Simulation summary

Crystal, Case, Method, Remark, Result
breakdown of CCHCCHCHCC already adsorbed on ruthenium (0001) into CCHCHCCHC* and adsorbed C, -, rev-vdW-DF2, this method missed its lab check, reaction barrier measured from the adsorbed reactant 1.12 eV
amorphous HfO2 with 6.7 OH/nm², "reaction OH* + toluidine → C7H8N* + H2O (toluidine = p-toluidine), surface cell area 1.19 nm²", HSE06-D3(BJ)//r2SCAN+rVV10, not checked against measurements; one patch of a glass that a learned potential made, "reaction energy from the separated reactants to the adsorbed products -0.58 eV; overall reaction energy, separated reactants to separated products 0.30 eV; reaction energy from the separated reactants to the separated products, with the surface annealed 0.01 eV; energy required to desorb the gaseous product 0.88 eV"
β-Si3N4, "magnesium dopant on a silicon site next to an oxygen dopant on a nitrogen site, charge 0, spin 1/2, on the N site with 3 Si at a mean 1.74 Å, about C1 symmetry, nucleus: N with 2 Si at 1.74 Å and 1 Mg at 2.00 Å, with the most spin", r2SCAN on HSE06 geometries, in a test radical the isotropic part was over 25% off the all-electron value, isotropic ¹⁴N hfcc 42.5 MHz; ¹⁴N anisotropic hyperfine constant b (A∥ = a + 2b) 33.8 MHz
zinc-blende SiC, aluminum dopant on a carbon site, r2SCAN with HSE06 band edges, an unsure finite-size correction; this method missed its lab check, (+4/+3) defect level above the top of the valence band 0.39 eV; (+4/+3) defect level below the bottom of the conduction band 1.84 eV